Within PBE+U, Mg2Mn2Ta2O9 (space group P-3c1) is found to have a magnetic moment of 0.00 μB/atom.
A two-dimensional crystal of PbCr2GeI2 was studied in PBE, where its magnetic moment equals 1.36 μB/atom.
Within LDA, rhombohedral CrAuS2 (space group R-3m) is found to have a magnetic moment of 0.00 μB/atom.
tetragonal Al8Mn4La (space group I4/mmm) (under biaxial strain of -2.25% in the (001) plane) was studied in PBEsol, where its magnetic moment equals 0.62 μB/atom.